* fcc Rh Σ9 (221)[1-10] symmetrical tilt grain boundary containing Ni, substituting for Rh, 1.15 solute atoms per nm²: LDA (remark: the functionals differ on the solute's moment) Ni impurity moment 0.00 μB
* silicon, substitutional gallium neighboring a chromium interstitial, net spin 4 μB at charge +1 and 5 μB at charge 0: DD-r²SCAN trap level Et − Ev (+/0) 0.25 eV, trap depth Ec − Et (+/0) 0.90 eV
* unsupported 6-cation-layer HfO2 (-111) slab cleaved from the monoclinic P21/c phase, bare, doped with 2 Sc for Hf and 1 O vacancy per 44 Å² cell, dopants in the second cation layer: one-shot HSE06 on r²SCAN+rVV10 orbitals and geometries (remark: not checked against measurements; includes a move of the O vacancy to the surface) Sc solution energy with bixbyite Sc2O3 as source and monoclinic HfO2 as sink 0.441 eV per Sc
* CH3F adsorbate on the Si termination of HfSi(210) (axis convention b < c < a): detailed balance with unit sticking on optB88-vdW//rev-vdW-DF2 (remark: the same calculation in rev-vdW-DF2 missed its lab check on binding energies) base-10 logarithm of the desorption rate constant in s⁻¹ at 200 °C 8.6, base-10 logarithm of the desorption rate constant in s⁻¹ at 300 °C 9.7, base-10 logarithm of the desorption rate constant in s⁻¹ at 400 °C 10.4